Computed values

With r²SCAN+D3(BJ), we obtain for a sheet of TaSe2 in R-3m (2 layers) a cleavage energy of 0.47 J/m².